Formula  Symmetry  Method  Magnetic moment [μ_B/atom]
monoclinic vanadium nickel telluride VNi2Te6  C2/m, monoclinic  rVV10  0.20
Sn4FeAl2O  P-3m1  GAM  0.36